formula & space group & theory & shear modulus [GPa] & modulus of elasticity in tension [GPa] & Poisson's ratio & calculated density [g/cc] & hydrostatic bulk modulus [GPa] & universal anisotropy index (5G_V/GR + KV/KR − 6) \\
\hline
Y3Ga2Sn2 & Immm & r²SCAN & 46.7 & 115 & 0.24 & 6.15 & 72.0 & 0.48 \\